Calculated properties

At the r²SCAN+rVV10 level, Pb5Se2I6 in C2/m shows a computed smallest direct gap of 1.937 eV.